Calculated properties

Task: estimate the r²SCAN+rVV10 result for a full inhibitor layer of bis(dimethylamino)dimethylsilane (bound by SiMe2(NMe2)2 + H* → SiC4H12N* + C2H7N) on amorphous SiO2 surface with an OH density of 4.1 nm⁻² (1.45 nm² cell, 2.1 molecules per nm²) (remark: one patch of a glass that a learned potential made; the slab has a lower form).
Answer: HOMO level of the slab relative to vacuum -5.10 eV and lowest unoccupied level of the slab relative to vacuum -1.26 eV

Task: estimate the r²SCAN+rVV10 result for the etch step (*Si)SiBr3 + H2O(g) → *SiH + SiBr3(OH)(g) (H2O breaking the last Si-Si back bond) on (111)-oriented silicon in which every top surface atom carries one H atom (1.15 nm² cell) (remark: its k-points omit Γ, so the gap may be too wide).
Answer: slab HOMO energy vs. vacuum before the reaction step -5.34 eV, pre-reaction lowest unoccupied energy level of the slab with respect to vacuum -3.91 eV and vacuum-aligned highest occupied level of the product slab, free of gaseous products -5.05 eV